{"formula": "Ga_As near the Al2O3/As-terminated GaAs(001) interface", "case": "1.5 Å into the GaAs from interface 2, the lower As-terminated (001) face of GaAs against Al2O3, at a site bonded to 1 Al + 1 As + 2 Ga", "xc": "TASK", "remark": "one site in one model; one charge is only metastable; includes a wider rearrangement of the stack; not converged with the cell's size; the same calculation in HSE06 missed its lab check", "transition level above valence band of GaAs (+2/+1) [eV]": -0.02}